triclinic C18H34CoN4O14 (space group P-1) was studied in r²SCAN+rVV10 shifted to the HSE06 gap, where its index of refraction at 589 nm along a principal axis tilted 18° from a equals 1.47, its index of refraction at 589 nm for light polarized 16° from the c-axis equals 1.63 and its 589 nm refractive index along an indicatrix axis inclined at 11° to b equals 1.73.

monoclinic C2H10N2O8P2Zn2 (space group C2/c) was studied in r²SCAN+rVV10 shifted to the HSE06 gap, where its n (E ∥ b, λ = 589 nm) equals 1.61, its principal refractive index at 589 nm (axis close to the bc-plane normal) equals 1.61 and its index of refraction at 589 nm for light polarized 3° from the c-axis equals 1.62.

Within r²SCAN+rVV10 shifted to the HSE06 gap, triclinic C14H8AgN3O3 (space group P-1) is found to have a 589 nm refractive index along an indicatrix axis inclined at 50° to b of 1.74, an index of refraction at 589 nm for light polarized 45° from the c-axis of 2.17 and an index of refraction at 589 nm for light polarized 48° from the c-axis of 2.44.

Rb2Mo3O10 (space group C2/c) was studied in r²SCAN shifted to the HSE06 gap, where its index of refraction at 589 nm along a principal axis tilted 17° from a equals 1.92, its n (E ∥ b, λ = 589 nm) equals 1.94 and its index of refraction at 589 nm for light polarized 25° from the c-axis equals 1.98.

TiP2O7 (space group P21/c) was studied in r²SCAN shifted to the HSE06 gap, where its index of refraction at 589 nm along a principal axis tilted 11° from a equals 1.77, its n (E ∥ b, λ = 589 nm) equals 1.82 and its index of refraction at 589 nm for light polarized 30° from the c-axis equals 1.84.

Within r²SCAN shifted to the HSE06 gap, monoclinic LaWO4F (space group C2/m) is found to have a n (E ∥ b, λ = 589 nm) of 1.74, a principal refractive index at 589 nm (axis close to the bc-plane normal) of 1.79 and an index of refraction at 589 nm for light polarized 7° from the c-axis of 1.81.

Within r²SCAN+U+rVV10 shifted to the HSE06 gap, monoclinic CrTiBr6 (space group C2/c) is found to have a refractive index nc at 589 nm of 2.20, a n (E ∥ b, λ = 589 nm) of 2.34 and a na(589 nm) of 2.35.

Within r²SCAN shifted to the HSE06 gap, LiNiPaS3 (space group P21/m) is found to have an index of refraction at 589 nm for light polarized 4° from the c-axis of 3.21, a principal refractive index at 589 nm (axis close to the bc-plane normal) of 2.70 and a n (E ∥ b, λ = 589 nm) of 3.10.

Within r²SCAN+rVV10 shifted to the HSE06 gap, ScPaS4 (space group C2/m) is found to have a principal refractive index at 589 nm (axis close to the bc-plane normal) of 2.40, a n (E ∥ b, λ = 589 nm) of 2.82 and an index of refraction at 589 nm for light polarized 4° from the c-axis of 2.91.

monoclinic Cr4OF11 (space group C2) was studied in r²SCAN+U shifted to the HSE06 gap, where its index of refraction at 589 nm for light polarized 50° from the c-axis equals 1.67, its n (E ∥ b, λ = 589 nm) equals 1.68 and its index of refraction at 589 nm along a principal axis tilted 33° from a equals 2.15.

Within r²SCAN+rVV10 shifted to the HSE06 gap, C11H11NO4S (space group P-1) is found to have a principal refractive index at 589 nm (axis close to the bc-plane normal) of 1.58, a 589 nm refractive index along an indicatrix axis inclined at 37° to b of 1.87 and an index of refraction at 589 nm for light polarized 19° from the c-axis of 2.16.

orthorhombic KYTiO4 (space group Pbcm) was studied in r²SCAN shifted to the HSE06 gap, where its na(589 nm) equals 2.05, its n (E ∥ b, λ = 589 nm) equals 2.00 and its refractive index nc at 589 nm equals 1.97.